Calculated properties

transition-state theory on rev-vdW-DF2//r2SCAN+rVV10 predicts that (cyclopentadienyl)trimethoxohafnium adsorbed on a full inhibitor layer of bis(dimethylamino)dimethylsilane (bound by SiMe2(NMe2)2 + H* → SiC4H12N* + C2H7N; 2.1 per nm²) on amorphous SiO2 with 4.1 OH per nm² (1.45 nm² cell, gas at 10 Pa) (remark: not checked against measurements; one patch of a glass that a learned potential made; the slab has a lower form; with estimated vibrations) has a log10 of the equilibrium fractional coverage by the intact molecule, ignoring reactions (250 °C) of -9.5.